Simulation summary

DFT-r2SCAN predicts that NdRhSi2 (#63) has an average Nd Bader charge of 1.57 e, an average Rh Bader charge of -1.50 e and an average Si Bader charge of -0.03 e.
DFT-r2SCAN predicts that Sc5Ge2Se2 (#64) has a shear modulus G of 47.1 GPa, an E of 118 GPa, a Poisson's ratio of 0.26, a mass per unit volume of 4.93 g/cc, a bulk modulus B of 80.9 GPa and a universal anisotropy index (5G_V/GR + KV/KR − 6) of 0.45.